Computed values

According to r²SCAN molecular dynamics, one impact of a neutral 25 eV Ar atom on Cl-modified Si(100) (10.2 Cl nm⁻² added to the bare p(2×2) buckled-dimer reconstruction) (incident along the normal, aimed at a point 0.1 Å from the middle of the widest gap between the top atoms, on a line that passes 0.29 Å from Cl 1.1 Å below the top and 0.60 Å from Si 3.0 Å below the top, slab at 0 K, at the moment of the greatest force on the projectile) (remark: one trajectory, not a mean) has a projectile force F_proj of 34.5 eV/Å, a distance r from the incident particle to the nearest Cl atom of 1.60 angstrom, a depth of the projectile relative to the highest host atom (positive below, negative above) of -0.25 angstrom and a projectile KE of 7.04 eV.